Computed values

| Compound | Case | Method | Remark | Half the slab's total excess 2D stress along the 5.11 Å lattice vector (tensile positive) [N/m] | Surface excess stress per side of the slab, at right angles to the 5.11 Å cell axis (negative if compressive) [N/m] | Unsigned excess shear stress τ per film face along the cell's 5.11 Å side [N/m] |
|---|---|---|---|---|---|---|
| unsupported 4-cation-layer Hf0.5Zr0.5O2 (010) slab cleaved from the monoclinic P21/c phase | alternating Hf and Zr planes, bare surfaces | r²SCAN+rVV10 | not checked against measurements; the film left that phase as it relaxed, and what it became depends on the search | 2.05 | 5.93 | 0.59 |